According to HSE12s+SOC, the (11-20) surface of NbCu2 (space group P6/mmm) (8.5 Å film) has an E_vac − E_F of 4.70 eV.

According to LDA, a (010)-cut slab of MgZrNi2 (around 10 Å in thickness, indices relative to the ordered structure's axes) has an E_vac − E_F of 3.93 eV.

At the vdW-DF level, the (11-20) face of Hf2NiCu3Al2 (space group #156) (8.3-Å-thick slab) shows an E_vac − E_F of 4.18 eV.

According to MS-PBEl, the (11-20) face of RuRh2 (space group #164) (5.3-Å-thick slab) has an E_vac − E_F of 4.56 eV.